Computed values

Compound	Symmetry	System	Theory	Remark	Result
tetragonal Hf1 N3 Ti1 Zr1	I4mm	+2.25% biaxial strain parallel to (100), zero out-of-plane strain	GGA-PBEsol	-	density of states within about 0.2 eV of the Fermi energy 0.362 states/eV per atom; strain energy 20.55 meV atom⁻¹; ⟨σ∥⟩ (tension positive) 12.93 GPa
bcc sodium	-	-	PBEsol+SOC	-	density of states within about 0.2 eV of the Fermi energy 0.448 states/eV per atom; mean Fermi speed 10.92 10⁵ m/s
monoclinic Ni2 Pd1 Pt1 Si4	Pm	-	rSCAN	-	density of states within about 0.2 eV of the Fermi energy 0.236 states/eV per atom
hexagonal Ba1 Te3 Ti1	P6_3/mmc	-	GGA-PBE	-	density of states within about 0.2 eV of the Fermi energy 0.463 states/eV per atom
orthorhombic Ga1 Ru1	Pnma	-	GGA-PBE	-	density of states within about 0.2 eV of the Fermi energy 1.157 states/eV per atom
orthorhombic Bi2 O6 Pb1 Ru1	Pmm2	under an applied pressure of 8 GPa	GGA-PBEsol	-	density of states within about 0.2 eV of the Fermi energy 0.311 states/eV per atom
hexagonal In2 Mg1 O6 Sn1	P-6m2	-	GGA-PBEsol	doubtful	density of states within about 0.2 eV of the Fermi energy 0.046 states/eV per atom
tetragonal B2 Mn1 Mo1	I-4m2	-	DFT-LDA	-	density of states within about 0.2 eV of the Fermi energy 0.390 states/eV per atom; spin polarisation in the vicinity of the Fermi level -13.85 %; largest local spin magnetic moment μ_spin 1.569 Bohr magnetons
Zr6Al2CO	C2/m	-1.2% biaxial strain in the (001) plane	DFT-LDA	-	density of states within about 0.2 eV of the Fermi energy 0.638 states/eV per atom; strain energy 4.322 meV atom⁻¹; ⟨σ∥⟩ (tension positive) -3.507 GPa
hexagonal Al1 Hg1	P-6m2	-	r²SCAN	-	density of states within about 0.2 eV of the Fermi energy 0.395 states/eV per atom; mean Fermi speed 13.29 10⁵ m/s
trigonal Al2 As1 Ca1 Ga1	P3m1	uniaxial strain ∥ [0001]: -2%	GGA-PBE	-	density of states within about 0.2 eV of the Fermi energy 0.236 states/eV per atom; strain energy 2.118 meV atom⁻¹; longitudinal stress in uniaxial tension (+) or compression (−) -1.392 GPa
orthorhombic Co5 Fe1 Mn1 Pt1	Pmmm	uniaxial strain ∥ [010]: +1%	GGA-PBEsol	-	density of states within about 0.2 eV of the Fermi energy 1.258 states/eV per atom; spin polarisation in the vicinity of the Fermi level -36.66 %; largest local spin magnetic moment μ_spin 2.943 Bohr magnetons
hexagonal In2 N1 P1	P-6m2	-	r²SCAN	doubtful	density of states within about 0.2 eV of the Fermi energy 0.111 states/eV per atom
trigonal Mo1 N4 Ta1 W2	P3m1	biaxially strained by +2.4% in the (0001) plane	GGA-PBE	-	density of states within about 0.2 eV of the Fermi energy 0.725 states/eV per atom
orthorhombic Au1 Ni5 Sn2	Amm2	using the Cu5AuSn2 cell parameters	GGA-PBEsol	-	density of states within about 0.2 eV of the Fermi energy 0.796 states/eV per atom
rhombohedral Au1 In2 Sb1 Sn2	R3m	biaxially strained by +2.4% in the (0001) plane	DFT-LDA	-	density of states within about 0.2 eV of the Fermi energy 0.465 states/eV per atom
hexagonal molybdenum phosphide	-	under uniaxial strain of +3.6% in the [11-20] direction, other dimensions fixed	GGA-PBE	-	density of states within about 0.2 eV of the Fermi energy 0.456 states/eV per atom; mean Fermi speed 5.468 10⁵ m/s; strain energy 18.20 meV atom⁻¹; longitudinal stress in uniaxial tension (+) or compression (−) 10.89 GPa
orthorhombic Cr1 Ni1 Pd1 Pt1	Cmmm	-	GGA-PBE	-	density of states within about 0.2 eV of the Fermi energy 1.210 states/eV per atom; spin polarisation in the vicinity of the Fermi level 44.58 %; largest local spin magnetic moment μ_spin 2.384 Bohr magnetons
hexagonal Hf1 Mo1 N4 W2	P-6m2	uniaxial strain ∥ [0001]: +1%	GGA-PBEsol	-	density of states within about 0.2 eV of the Fermi energy 0.378 states/eV per atom; strain energy 1.757 meV atom⁻¹; longitudinal stress in uniaxial tension (+) or compression (−) 5.917 GPa
rhombohedral As4 Sc3 Y1	R-3m	-	GGA-PBEsol	-	density of states within about 0.2 eV of the Fermi energy 0.137 states/eV per atom
BiAs3Se2Te4	Imm2	-	r²SCAN	-	density of states within about 0.2 eV of the Fermi energy 0.482 states/eV per atom
Mg2Tl3As3	P4mm	-	GGA-PBEsol	doubtful	density of states within about 0.2 eV of the Fermi energy 0.367 states/eV per atom
RuPtMn2	F-43m	on the lattice of FePtMn2	AM05	doubtful	density of states within about 0.2 eV of the Fermi energy 1.445 states/eV per atom; mean Fermi speed 2.479 10⁵ m/s; spin polarisation in the vicinity of the Fermi level 5.93 %; largest local spin magnetic moment μ_spin 2.494 Bohr magnetons
CdSiSe2	P-6m2	-	r²SCAN	-	density of states within about 0.2 eV of the Fermi energy 0.226 states/eV per atom